Calculations on Zr₅O₂N₅ (C2/m) with r2SCAN yield an elongation of the equilibrium crystal shape of 1.01, a Wulff shape flatness of 1.23, a surface area fraction of the dominant form on the equilibrium crystal shape of 23 %, an average surface energy of the equilibrium crystal shape of 1.578 J/m^2, a formation energy of a 5 nm nanoparticle of -2.116 eV atom⁻¹ and a sphericity of the Wulff shape of 0.91. With r2SCAN, we obtain for La₅Au₃ (P6₃/mcm) an elongation of the equilibrium crystal shape of 1, a Wulff shape flatness of 1.16, an average surface energy of the equilibrium crystal shape of 0.85 J/m^2, a formation energy of a 5 nm nanoparticle of -0.462 eV atom⁻¹, a sphericity of the Wulff shape of 0.98 and a relative area of the {0001} form in the equilibrium morphology of 4 %. With r2SCAN, we obtain for Eu₄H₉ (I4/mmm) an elongation of the equilibrium crystal shape of 1, a Wulff shape flatness of 1.05, an average surface energy of the equilibrium crystal shape of 0.584 J/m^2 and a formation energy of a 5 nm nanoparticle of -0.570 eV atom⁻¹. With r2SCAN, we obtain for Y5Ta2O12 (C2/m) an elongation of the equilibrium crystal shape of 1.32, a Wulff shape flatness of 1.08, a surface area fraction of the dominant form on the equilibrium crystal shape of 42 %, an average surface energy of the equilibrium crystal shape of 1.162 J/m^2, a formation energy of a 5 nm nanoparticle of -3.502 eV atom⁻¹ and a sphericity of the Wulff shape of 0.91. Calculations on Lu₃PtAl₃Ge₂ (P-62m) with r2SCAN yield an elongation of the equilibrium crystal shape of 1.3, a Wulff shape flatness of 1, a surface area fraction of the dominant form on the equilibrium crystal shape of 51 %, an average surface energy of the equilibrium crystal shape of 1.23 J/m^2, a formation energy of a 5 nm nanoparticle of -0.759 eV atom⁻¹ and a sphericity of the Wulff shape of 0.94. With r²SCAN+rVV10, we obtain for Sc₆S₅ (C2/m) an elongation of the equilibrium crystal shape of 1, a Wulff shape flatness of 1, a surface area fraction of the dominant form on the equilibrium crystal shape of 67 %, an average surface energy of the equilibrium crystal shape of 0.875 J/m^2, a formation energy of a 5 nm nanoparticle of -1.813 eV atom⁻¹ and a sphericity of the Wulff shape of 0.81. Calculations on Cu₂HgO₄ (I4₁/a) with r²SCAN+rVV10 yield an elongation of the equilibrium crystal shape of 1.19, a Wulff shape flatness of 1, an average surface energy of the equilibrium crystal shape of 1.38 J/m^2 and a formation energy of a 5 nm nanoparticle of -0.494 eV atom⁻¹. With r2SCAN, we obtain for Sc3AsS2 (Immm) an elongation of the equilibrium crystal shape of 1.02, a Wulff shape flatness of 1, an average surface energy of the equilibrium crystal shape of 0.652 J/m^2, a formation energy of a 5 nm nanoparticle of -1.840 eV atom⁻¹ and a sphericity of the Wulff shape of 0.81. Calculations on Sc₂Co₃Si (P6₃/mmc) with r2SCAN yield an elongation of the equilibrium crystal shape of 1, a Wulff shape flatness of 1.068, a surface area fraction of the dominant form on the equilibrium crystal shape of 36 %, an average surface energy of the equilibrium crystal shape of 2.00 J/m^2, a formation energy of a 5 nm nanoparticle of -0.300 eV atom⁻¹ and a sphericity of the Wulff shape of 0.96. Calculations on La2ZrN3 (P-3m1) with r2SCAN yield an elongation of the equilibrium crystal shape of 1.05, a Wulff shape flatness of 1, a surface area fraction of the dominant form on the equilibrium crystal shape of 100 %, an average surface energy of the equilibrium crystal shape of 0.76 J/m^2, a formation energy of a 5 nm nanoparticle of -1.521 eV atom⁻¹ and a sphericity of the Wulff shape of 0.81. Calculations on Li₃Cu₄Si₂ (P-3m1) with r2SCAN yield an elongation of the equilibrium crystal shape of 1, a Wulff shape flatness of 1.55, a surface area fraction of the dominant form on the equilibrium crystal shape of 40 %, an average surface energy of the equilibrium crystal shape of 0.90 J/m^2, a formation energy of a 5 nm nanoparticle of -0.120 eV atom⁻¹ and a sphericity of the Wulff shape of 0.87. With r²SCAN+rVV10, we obtain for SbTe₂Se₆ (C2/m) an elongation of the equilibrium crystal shape of 1.09, a Wulff shape flatness of 1.87, a surface area fraction of the dominant form on the equilibrium crystal shape of 44 %, an average surface energy of the equilibrium crystal shape of 0.27 J/m^2, a formation energy of a 5 nm nanoparticle of 0.012 eV atom⁻¹ and a sphericity of the Wulff shape of 0.82. With r2SCAN, we obtain for Co₃Pt₇ (C2/m) an elongation of the equilibrium crystal shape of 1.009, a Wulff shape flatness of 1, an average surface energy of the equilibrium crystal shape of 1.80 J/m^2, a formation energy of a 5 nm nanoparticle of 0.089 eV atom⁻¹ and a sphericity of the Wulff shape of 0.91. With r2SCAN, we obtain for zinc-blende CoO (F-43m) an elongation of the equilibrium crystal shape of 1, a Wulff shape flatness of 1, a surface area fraction of the dominant form on the equilibrium crystal shape of 100 %, an average surface energy of the equilibrium crystal shape of 1.098 J/m^2, a formation energy of a 5 nm nanoparticle of -1.015 eV atom⁻¹ and a sphericity of the Wulff shape of 0.90. With r2SCAN, we obtain for Rh₂Cu (P-3m1) an elongation of the equilibrium crystal shape of 1, a Wulff shape flatness of 1.03, an average surface energy of the equilibrium crystal shape of 2.153 J/m^2, a formation energy of a 5 nm nanoparticle of 0.274 eV atom⁻¹ and a sphericity of the Wulff shape of 0.94. With r2SCAN, we obtain for HfNb₂Mo (Immm) an elongation of the equilibrium crystal shape of 1.02, a Wulff shape flatness of 1.01, an average surface energy of the equilibrium crystal shape of 2.31 J/m^2, a formation energy of a 5 nm nanoparticle of 0.277 eV atom⁻¹ and a sphericity of the Wulff shape of 0.95. Calculations on ThIrGa (P-62m) with r2SCAN yield an elongation of the equilibrium crystal shape of 1.06, a Wulff shape flatness of 1, a surface area fraction of the dominant form on the equilibrium crystal shape of 43.7 %, an average surface energy of the equilibrium crystal shape of 1.42 J/m^2, a formation energy of a 5 nm nanoparticle of -0.757 eV atom⁻¹ and a sphericity of the Wulff shape of 0.96. With r2SCAN, we obtain for TiVC₂ (R-3m) an elongation of the equilibrium crystal shape of 1, a Wulff shape flatness of 1, a surface area fraction of the dominant form on the equilibrium crystal shape of 100 %, an average surface energy of the equilibrium crystal shape of 1.52 J/m^2, a formation energy of a 5 nm nanoparticle of -0.635 eV atom⁻¹ and a sphericity of the Wulff shape of 0.81. With r2SCAN, we obtain for ZrNb₂Al₄ (I4/mmm) an elongation of the equilibrium crystal shape of 1, a Wulff shape flatness of 1.08, a surface area fraction of the dominant form on the equilibrium crystal shape of 28 %, an average surface energy of the equilibrium crystal shape of 2.08 J/m^2, a formation energy of a 5 nm nanoparticle of -0.187 eV atom⁻¹ and a sphericity of the Wulff shape of 0.97. With r2SCAN, we obtain for Ga₂IrO₆ (Pnnm) an elongation of the equilibrium crystal shape of 1.09, a Wulff shape flatness of 1.45, an average surface energy of the equilibrium crystal shape of 0.698 J/m^2 and a formation energy of a 5 nm nanoparticle of -1.297 eV atom⁻¹. Calculations on Gd₂W₂O₉ (P2₁/c) with r2SCAN yield an elongation of the equilibrium crystal shape of 1.05, a Wulff shape flatness of 1.23 and a sphericity of the Wulff shape of 0.905. Calculations on epsilon-FeSi (P213) with r2SCAN yield an elongation of the equilibrium crystal shape of 1, a Wulff shape flatness of 1, a surface area fraction of the dominant form on the equilibrium crystal shape of 41 %, an average surface energy of the equilibrium crystal shape of 2.14 J/m^2, a formation energy of a 5 nm nanoparticle of -0.095 eV atom⁻¹ and a sphericity of the Wulff shape of 0.97. With r²SCAN+rVV10, we obtain for Sc4GaS6 (Cmcm) an elongation of the equilibrium crystal shape of 1.01, a Wulff shape flatness of 1.145, a surface area fraction of the dominant form on the equilibrium crystal shape of 34 %, an average surface energy of the equilibrium crystal shape of 0.67 J/m^2 and a formation energy of a 5 nm nanoparticle of -1.772 eV atom⁻¹. Calculations on Y₂SiTe (R-3m) with r²SCAN+rVV10 yield an elongation of the equilibrium crystal shape of 1, a Wulff shape flatness of 1.01, a surface area fraction of the dominant form on the equilibrium crystal shape of 95 %, an average surface energy of the equilibrium crystal shape of 0.83 J/m^2, a formation energy of a 5 nm nanoparticle of -1.102 eV atom⁻¹ and a sphericity of the Wulff shape of 0.821. With r2SCAN, we obtain for YZr₂N₃ (I4/mmm) an elongation of the equilibrium crystal shape of 1, a Wulff shape flatness of 1, an average surface energy of the equilibrium crystal shape of 1.34 J/m^2, a formation energy of a 5 nm nanoparticle of -1.761 eV atom⁻¹ and a sphericity of the Wulff shape of 0.81. With r²SCAN+rVV10, we obtain for TaRuP (Pnma) an elongation of the equilibrium crystal shape of 1.01, a Wulff shape flatness of 1.03, a surface area fraction of the dominant form on the equilibrium crystal shape of 41 %, an average surface energy of the equilibrium crystal shape of 2.593 J/m^2, a formation energy of a 5 nm nanoparticle of -0.580 eV atom⁻¹ and a sphericity of the Wulff shape of 0.95. With r²SCAN+rVV10, we obtain for La2PtGe (P21/m) an elongation of the equilibrium crystal shape of 1, a Wulff shape flatness of 1.13, a surface area fraction of the dominant form on the equilibrium crystal shape of 27 %, an average surface energy of the equilibrium crystal shape of 0.998 J/m^2, a formation energy of a 5 nm nanoparticle of -0.857 eV atom⁻¹ and a sphericity of the Wulff shape of 0.90. With r²SCAN+rVV10, we obtain for Sr₂TcO₄ (I4/mmm) an elongation of the equilibrium crystal shape of 1, a Wulff shape flatness of 1.3, a surface area fraction of the dominant form on the equilibrium crystal shape of 42 %, an average surface energy of the equilibrium crystal shape of 1.23 J/m^2, a formation energy of a 5 nm nanoparticle of -2.530 eV atom⁻¹ and a relative area of the {001} form in the equilibrium morphology of 42.2 %. With r2SCAN, we obtain for B2 ZrRu (Pm-3m) an elongation of the equilibrium crystal shape of 1, a Wulff shape flatness of 1, a surface area fraction of the dominant form on the equilibrium crystal shape of 45 %, an average surface energy of the equilibrium crystal shape of 2.353 J/m^2, a formation energy of a 5 nm nanoparticle of -0.406 eV atom⁻¹ and a sphericity of the Wulff shape of 0.97. Calculations on manganese (P4₁32) with r2SCAN yield an elongation of the equilibrium crystal shape of 1, a Wulff shape flatness of 1, an average surface energy of the equilibrium crystal shape of 1.825 J/m^2, a formation energy of a 5 nm nanoparticle of 0.218 eV atom⁻¹ and a sphericity of the Wulff shape of 0.99. Calculations on Al₂ZrO₅ (Cmcm) with r2SCAN yield an elongation of the equilibrium crystal shape of 1.1, a Wulff shape flatness of 1.17, a surface area fraction of the dominant form on the equilibrium crystal shape of 66 %, an average surface energy of the equilibrium crystal shape of 1.09 J/m^2, a formation energy of a 5 nm nanoparticle of -3.255 eV atom⁻¹ and a sphericity of the Wulff shape of 0.842. With r2SCAN, we obtain for Zr3TiMn8 (P3m1) an elongation of the equilibrium crystal shape of 1.13, a Wulff shape flatness of 1, a surface area fraction of the dominant form on the equilibrium crystal shape of 40 %, an average surface energy of the equilibrium crystal shape of 1.96 J/m^2, a formation energy of a 5 nm nanoparticle of 0.091 eV atom⁻¹ and a sphericity of the Wulff shape of 0.96.